DFT results

the Rh₂SrSiGe(110) surface in P4/nmm (thickness t = 6.3 Å) was studied in HSE06, where its electronic DOS in a window of about ±0.2 eV centered on the Fermi energy equals 0.489 states/eV per atom.